{"formula": "MgInBr3", "sg": "Pnma", "xc": "r²SCAN+rVV10", "formation energy relative to the convex hull [meV/atom]": 4, "E_coh [eV per atom]": 3.10, "volumetric mass density [g cm⁻³]": 4.47}
{"formula": "CaLa2Co9", "sg": "R-3m", "xc": "r2SCAN", "E_f [eV per atom]": 0.08}
{"formula": "CePd2In", "sg": "P63/mmc", "xc": "r2SCAN", "cerium 5d occupation number per atom": 2.1, "mean energy of the filled cerium 5d states measured from the Fermi level [eV]": -2.46, "cerium 4f occupation number per atom": 1.1, "mean energy of the filled cerium 4f states measured from the Fermi level [eV]": -0.34, "palladium 4d occupation number per atom": 9.3, "mean energy of the filled palladium 4d states measured from the Fermi level [eV]": -3.19}
{"formula": "Ba3Ca2Sb4", "sg": "C2/m", "xc": "r²SCAN+rVV10", "R(450 nm) [%]": 39, "R(550 nm) [%]": 40, "R(633 nm) [%]": 37, "R(650 nm) [%]": 36}
{"formula": "Lu2OsAg", "sg": "Fm-3m", "xc": "r2SCAN", "lutetium 5d density of states at the Fermi energy per eV per lutetium atom": 0.53, "lutetium 4f density of states at the Fermi energy per eV per lutetium atom": 0.004, "osmium 5d density of states at the Fermi energy per eV per osmium atom": 0.40, "silver 4d density of states at the Fermi energy per eV per silver atom": 0.068}
{"formula": "Ba2ZnTeO6", "sg": "R-3m", "xc": "r²SCAN shifted to the HSE06 gap", "photon energy at which the direct absorption coefficient reaches 1 μm⁻¹ [eV]": 4.54, "computed absorption edge offset above Eg [eV]": 0.69, "photon energy at which the direct absorption coefficient reaches 10 μm⁻¹ [eV]": 4.97, "absorption coefficient at 589 nm from direct transitions [per μm]": 0.00, "ideal solar conversion efficiency of a 0.5 micron thick PV cell without phonon-assisted absorption [%]": 0.0}
{"formula": "C5H5CuIN3O", "sg": "C2/c", "xc": "r²SCAN+rVV10", "formation energy relative to the convex hull [meV/atom]": 188, "E_coh [eV per atom]": 4.75, "volumetric mass density [g cm⁻³]": 2.70, "DFT+SOC formation energy [eV per atom]": -0.178}
{"formula": "Rb2BrF6", "sg": "C2/m", "xc": "r2SCAN", "formation energy relative to the convex hull [meV/atom]": 54, "E_coh [eV per atom]": 2.76, "volumetric mass density [g cm⁻³]": 3.92}
{"formula": "GaAl2(PO4)3", "sg": "C2", "xc": "r2SCAN", "splitting of the top two valence bands [eV]": 0.00}
{"formula": "CaAg4Zn2", "sg": "I4/mmm", "xc": "r2SCAN", "imaginary part of the interband dielectric function at 3 eV": 5.6, "imaginary part of the interband dielectric function at 5 eV": 4.0}
{"formula": "SrRh(PO4)2", "sg": "C2/m", "xc": "r2SCAN", "EFG tensor eigenvalue Vzz for P [×10²¹ V/m²]": -2.74, "(Vxx − Vyy)/Vzz at the P site": 0.43}
{"formula": "MgPd5Zn6", "sg": "Immm", "xc": "r2SCAN", "EFG tensor eigenvalue Vzz for Mg [×10²¹ V/m²]": 1.63, "(Vxx − Vyy)/Vzz at the Mg site": 0.66, "absolute value of the nuclear quadrupole coupling constant of magnesium [MHz]": 7.82, "maximum magnesium nuclear quadrupole resonance (NQR) frequency [MHz]": 2.19}
{"formula": "NbW2", "sg": "Fmmm", "xc": "r2SCAN", "density of states at the Fermi level with spin-orbit coupling [per eV per atom]": 0.43, "atomisation energy per atom including spin-orbit effects [eV per atom]": 7.23}
{"formula": "Tl2GeOS2", "sg": "P-1", "xc": "HSE06", "computed min. direct gap [eV]": 2.94, "computed band-gap energy (incl. SOC) [eV]": 2.55, "computed minimum direct band gap with spin-orbit coupling [eV]": 2.75}
{"formula": "K2AgVSe4", "sg": "Fddd", "xc": "r²SCAN+rVV10", "selenium 4p occupation number per atom": 4.7, "centroid of the occupied Se 4p PDOS (E_VBM = 0) [eV]": -2.16}
{"formula": "TlCdAsTe3", "sg": "P21/m", "xc": "r²SCAN+rVV10", "average net Bader charge per Tl atom [e]": 0.47, "average net Bader charge per Cd atom [e]": 0.53, "average net Bader charge per As atom [e]": 0.22, "average net Bader charge per Te atom [e]": -0.41}
{"formula": "Hg3SnH4", "sg": "P-1", "xc": "HSE06", "computed band-gap energy (incl. SOC) [eV]": 0.00}
{"formula": "Mg2NbRh4In", "sg": "P4/mmm", "xc": "r2SCAN", "EFG tensor eigenvalue Vzz for Nb [×10²¹ V/m²]": 1.02, "(Vxx − Vyy)/Vzz at the Nb site": 0.00, "absolute value of the nuclear quadrupole coupling constant of niobium [MHz]": 7.87, "maximum niobium nuclear quadrupole resonance (NQR) frequency [MHz]": 1.31, "EFG tensor eigenvalue Vzz for Rh [×10²¹ V/m²]": -4.15, "(Vxx − Vyy)/Vzz at the Rh site": 0.97}
{"formula": "CaMn(PO4)2", "sg": "C2/m", "xc": "r²SCAN+U", "hydrostatic pressure coefficient of the energy gap [meV/GPa]": 45.6, "computed volumetric deformation potential of the energy gap [eV]": -3.55, "computed hydrostatic deformation potential of the lowest direct gap (dE/d ln V) [eV]": -3.55, "log-log slope of magnetic moment versus volume": 0.27, "bulk modulus B [GPa]": 77.9}
{"formula": "MgNi6ZnN2", "sg": "Fm-3m", "xc": "r2SCAN", "nickel 3d occupation number per atom": 8.8, "mean energy of the filled nickel 3d states measured from the Fermi level [eV]": -1.95, "zinc 3d occupation number per atom": 10, "mean energy of the filled zinc 3d states measured from the Fermi level [eV]": -7.34, "nitrogen 2p occupation number per atom": 4.4, "mean energy of the filled nitrogen 2p states measured from the Fermi level [eV]": -6.84}
{"formula": "Ba3CaMg8", "sg": "R3m", "xc": "r2SCAN", "energy width ΔE of the hyperbolic window [eV]": 0.00, "mean ε2 over 800–2500 nm (interband only, no Drude term)": 42}
{"formula": "inverse Heusler Mn2RhGa", "xc": "r2SCAN", "CIE 1976 lightness": 72, "a*": 1, "color parameter b*": -2, "C* (CIELAB color)": 2}
{"formula": "Zr4IrBi2", "sg": "I4/mcm", "xc": "r2SCAN", "second-order elastic constant C11 [GPa]": 146, "second-order elastic constant C12 [GPa]": 55.2, "second-order elastic constant C13 [GPa]": 50.4, "second-order elastic constant C33 [GPa]": 202, "second-order elastic constant C44 [GPa]": 43.0, "second-order elastic constant C66 [GPa]": 62.3}
{"formula": "ScCrNbO6", "sg": "P-31c", "xc": "r²SCAN+U", "total magnetic moment per atom [μB per atom]": 0.22}